Simulation summary

| Formula | Symmetry | Theory | Result |
|---|---|---|---|
| Bi3ScSe6 | P21/m | r2SCAN+rVV10 | elastic constant C44 6.8 GPa; elastic constant C55 10.8 GPa; elastic constant C66 10.2 GPa; elastic constant C15 2.0 GPa; elastic constant C25 3.8 GPa; elastic constant C35 -0.2 GPa |
| C13H13N3OS | P21, No. 4 | r2SCAN+rVV10 | elastic constant C11 20.7 GPa; elastic constant C12 19.2 GPa; elastic constant C13 9.1 GPa; elastic constant C22 25.2 GPa; elastic constant C23 11.4 GPa; elastic constant C33 34.1 GPa |
| Sr6RhPd | C2/m | r2SCAN+rVV10 | elastic constant C44 9.2 GPa; elastic constant C55 15.1 GPa; elastic constant C66 9.3 GPa; elastic constant C15 -4.2 GPa; elastic constant C25 1.0 GPa; elastic constant C35 -2.0 GPa |
| Zr7In3 | C2/m, No. 12 | r²SCAN | elastic constant C46 9.0 GPa |
| C4H6Cl2CuN2O2 | Pc, No. 7 | r2SCAN+rVV10 | elastic constant C46 3.1 GPa |
| NaClO4·H2O | C2/c, No. 15 | r²SCAN | elastic constant C11 19.4 GPa; elastic constant C12 14.2 GPa; elastic constant C13 13.4 GPa; elastic constant C22 33.3 GPa; elastic constant C23 8.8 GPa; elastic constant C33 27.4 GPa |
| K2Se5 | P212121 | r2SCAN+rVV10 | elastic constant C11 29.5 GPa; elastic constant C12 12.3 GPa; elastic constant C13 9.4 GPa; elastic constant C22 34.5 GPa; elastic constant C23 13.3 GPa; elastic constant C33 27.5 GPa |
| Sr2PbO4 | Pbam | r²SCAN | elastic constant C11 196 GPa; elastic constant C12 76.2 GPa; elastic constant C13 55.1 GPa; elastic constant C22 142 GPa; elastic constant C23 78.1 GPa; elastic constant C33 183 GPa |
| MgHg2S3 | Imm2 | r2SCAN+rVV10 | elastic constant C11 88.6 GPa; elastic constant C12 41.3 GPa; elastic constant C13 56.4 GPa; elastic constant C22 87.0 GPa; elastic constant C23 54.8 GPa; elastic constant C33 70.6 GPa |
| NbPdPt2 | Pmmn | r²SCAN | elastic constant C11 412 GPa; elastic constant C12 159 GPa; elastic constant C13 185 GPa; elastic constant C22 436 GPa; elastic constant C23 172 GPa; elastic constant C33 411 GPa |
| InGa3Sn | P-1, No. 2 | r²SCAN | elastic constant C24 14.4 GPa; elastic constant C25 1.6 GPa; elastic constant C26 -7.2 GPa; elastic constant C34 -0.3 GPa; elastic constant C35 1.1 GPa; elastic constant C36 0.4 GPa |
| Ni3Rh4 | Cm, No. 8 | r²SCAN | elastic constant C11 395 GPa; elastic constant C12 183 GPa; elastic constant C13 129 GPa; elastic constant C22 326 GPa; elastic constant C23 180 GPa; elastic constant C33 376 GPa |